Relaxed structures from a DFT study of the aqueous cleavage of the Si-O bond of Si(OH)2-O in the ring Si(OH)2O(SiH2O)4 (a cluster model of SiO2) by HF2⁻ with NH4⁺; 3 further explicit waters, its parts already together

They can include metastable forms and fragments. Learned potentials proposed many of the starting structures.

The reactants' complex (2 F, 21 H, 1 N, 10 O and 5 Si atoms, singlet), relaxed in B3LYP-D4 in a continuum of water:
39
pbc="F F F"
O -0.276 0.099 -0.151
Si 0.127 -0.093 1.417
O 0.706 -1.574 1.759
O -1.161 0.234 2.36
Si -2.348 1.353 2.565
O -2.21 2.517 1.425
Si -2.121 3.044 -0.12
O -0.565 3.355 -0.512
Si 0.788 3.028 -1.371
O 1.97 2.482 -0.377
Si 2.391 2.052 1.145
O 1.33 0.951 1.731
F 0.397 -3.214 -2.863
F -1.424 -3.431 -1.464
N 1.74 -0.978 -1.852
O 3.157 -1.921 0.43
O -0.692 -3.691 1.072
O -2.472 -1.055 -0.983
H -1.131 -0.306 -0.494
H 0.154 -2.38 1.519
H -3.652 0.674 2.434
H -2.184 1.985 3.887
H -2.867 4.314 -0.197
H -2.675 2.025 -1.036
H 1.258 4.289 -1.976
H 0.51 2.008 -2.401
H 2.354 3.231 2.032
H 3.735 1.448 1.083
H -2.842 -0.673 -1.793
H 2.224 -0.38 -2.528
H 1.32 -1.799 -2.329
H 2.402 -1.306 -1.115
H 0.981 -0.449 -1.377
H 2.364 -1.852 1.008
H 3.799 -1.303 0.813
H -0.987 -3.617 0.129
H -1.507 -3.785 1.588
H -2.152 -1.959 -1.233
H -0.442 -3.323 -2.225

The products' complex (2 F, 21 H, 1 N, 10 O and 5 Si atoms, singlet), relaxed in B3LYP-D4 in a continuum of water:
39
pbc="F F F"
O -1.13 -0.613 -0.638
Si -0.962 -1.2 0.844
O -0.037 -0.315 1.849
O -0.438 -2.728 0.766
Si -0.105 -4.052 -0.141
O -0.824 -3.929 -1.603
Si -1.021 -3.126 -3.016
O 0.268 -2.171 -3.318
Si 1.315 -0.976 -2.944
O 2.006 -1.293 -1.496
Si 2.979 -0.836 -0.259
O 2.247 0.298 0.678
F -2.387 -1.238 1.598
F -1.125 1.845 -1.028
N -2.575 2.775 0.956
O 1.293 2.503 -0.254
O 0.748 3.894 2.079
O -0.913 1.949 3.103
H -1.133 0.391 -0.814
H 0.871 -0.078 1.508
H -0.67 -5.229 0.545
H 1.357 -4.158 -0.303
H -2.254 -2.318 -2.95
H -1.094 -4.131 -4.095
H 0.617 0.322 -2.907
H 2.367 -0.983 -3.983
H 4.241 -0.305 -0.823
H 3.206 -2.01 0.604
H -3.509 2.351 0.951
H -2.675 3.794 0.913
H 1.924 1.181 0.275
H -2.014 2.426 0.122
H -2.077 2.51 1.833
H 0.383 2.27 -0.581
H 1.137 3.047 0.555
H 1.535 4.02 2.629
H 0.203 3.226 2.557
H -0.604 1.078 2.756
H -1.148 1.809 4.032

An intermediate (2 F, 21 H, 1 N, 10 O and 5 Si atoms, singlet), relaxed in B3LYP-D4 in a continuum of water:
39
pbc="F F F"
O -0.897 0.009 -0.54
Si -0.097 -0.8 0.706
O 0.109 -0.119 2.234
O 0.457 -2.348 0.423
Si -0.162 -3.819 0.105
O -1.147 -3.751 -1.212
Si -1.305 -3.093 -2.702
O 0.123 -2.467 -3.192
Si 1.279 -1.316 -3.294
O 2.313 -1.433 -2.036
Si 2.733 -0.826 -0.559
O 1.468 -0.112 0.177
F -1.623 -1.366 1.225
F -0.286 3.589 -0.932
N -2.409 2.223 0.318
O 1.482 2.603 0.322
O 0.849 3.396 2.814
O -1.479 1.933 2.994
H -0.305 0.523 -1.108
H 0.969 0.313 2.337
H -0.97 -4.342 1.225
H 0.976 -4.715 -0.188
H -2.326 -2.027 -2.655
H -1.683 -4.166 -3.642
H 0.634 0.016 -3.284
H 2.037 -1.554 -4.537
H 3.755 0.223 -0.778
H 3.31 -1.94 0.22
H -2.094 1.302 -0.054
H -3.399 2.387 0.113
H 1.486 1.611 0.27
H -1.816 2.942 -0.133
H -2.239 2.227 1.346
H 0.498 3.133 -0.393
H 1.305 2.842 1.273
H 1.451 3.108 3.517
H -0.004 2.934 3
H -1.993 1.795 3.804
H -0.999 1.084 2.818

An intermediate (2 F, 21 H, 1 N, 10 O and 5 Si atoms, singlet), relaxed in B3LYP-D4 in a continuum of water:
39
pbc="F F F"
O 1.902 -0.613 1.612
Si 0.352 -0.129 1.235
O -0.454 -0.806 -0.038
O -0.317 1.163 2.025
Si -1.617 1.505 2.951
O -2.992 1.041 2.185
Si -3.728 0.681 0.769
O -2.974 1.428 -0.477
Si -2.212 2.727 -1.112
O -0.853 3.054 -0.267
Si 0.735 2.815 0.045
O 1.118 1.194 0.054
F -0.287 -1.269 2.296
F 2.364 0.428 -1.8
N 2.303 -3.196 0.373
O 3.373 -2.028 -1.952
O -0.483 -3.537 -0.159
O -0.106 -0.167 -2.663
H 2.611 -0.079 1.224
H -0.357 -0.453 -0.955
H -1.561 0.794 4.244
H -1.64 2.968 3.143
H -5.122 1.163 0.853
H -3.669 -0.773 0.531
H -3.09 3.911 -1.019
H -1.869 2.399 -2.511
H 1.068 3.455 1.325
H 1.529 3.384 -1.064
H 0.837 0.093 -2.554
H 2.743 -2.866 -0.519
H 2.838 -3.971 0.775
H 1.32 -3.49 0.178
H 2.279 -2.392 1.026
H 2.998 -1.113 -1.913
H 3.032 -2.405 -2.777
H -0.685 -3.801 -1.07
H -0.578 -2.553 -0.149
H 1.737 0.823 -0.809
H -0.543 0.613 -3.036
